HSE06 ΔSCF on r2SCAN+rVV10 geometries gives a surface Si atom (bonded to 3 Si, and to Hf of the adsorbate; 0.1 Å above the adsorbate-free surface's top heavy atom) beside the adsorbed product of the step Si-H* + HfCl4 → Si-HfCl3* + HCl on fully H-covered Si(110) (one terminal H per top Si) (coverage 0.80 per nm²) (remark: its lab check passed, but had no case like this; the product may have lower forms) a Si 2p3/2 binding energy (referenced to the vacuum level of the adsorbate-free surface, calibrated to one measured line) of 103.77 eV and a silicon 2p3/2 core-electron binding energy shift (ΔCEBE) from the same level in the substrate of -0.18 eV.